Within r2SCAN+rVV10, P63/mmc Cr2AlC(0001) on P21/m PbTi3O7(001) (remark: this method failed a lab check: work of separation) is found to have a separation work of 2.55 J/m2. Within r2SCAN+rVV10, the Ta(110)/TiSi(110) interface (remark: this method failed its lab check) is found to have an ideal work of separation (W_sep) of 3.67 J/m2, a work of adhesion (capped at twice the metal surface energy) of 3.67 J/m2 and a Young's contact angle of 73 degrees. body-centered cubic Ta(111)/MAX-phase Ti2GaN(0001) was studied in r2SCAN+rVV10, where its separation work equals 4.34 J/m2, its shortest nearest-neighbor distance across the interface equals 2.65 angstrom and its contact potential difference Φ(film) − Φ(substrate) equals -1.05 eV. Within r2SCAN+rVV10, I-42m Cu2ZnGeSe4(001) on Cm InGa3N4(010) [wurtzite (11-20)] is found to have a separation work of 1.12 J/m2, a shortest nearest-neighbor distance across the interface of 1.94 angstrom and a potential step due to the interface dipole of -0.46 eV. P63/mmc Hf(0001) on Pmc21 InGaN2(010) [wurtzite (10-10)] was studied in r2SCAN+rVV10 (remark: this method failed a lab check: work of separation), where its separation work equals 3.93 J/m2. TiO2(112) [I4_1/amd]/tetragonal BiOF(001) was studied in r2SCAN+rVV10, where its separation work equals 1.30 J/m2, its shortest nearest-neighbor distance across the interface equals 1.96 angstrom and its potential step due to the interface dipole equals 1.34 eV. Within r2SCAN+rVV10, the NiAl(110)/Zr-terminated SrZrO3(010) interface (remark: this method failed a lab check: a work of adhesion's change between two substrates) is found to have an ideal work of separation (W_sep) of 1.29 J/m2, a work of adhesion (capped at twice the metal surface energy) of 1.29 J/m2 and a Young's contact angle of 111 degrees. P-3m1 La2O2Se(01-11) on I4/mmm Ba2SnO4(001) was studied in r2SCAN+rVV10, where its separation work equals 0.83 J/m2, its shortest nearest-neighbor distance across the interface equals 2.64 angstrom and its potential step due to the interface dipole equals 1.52 eV.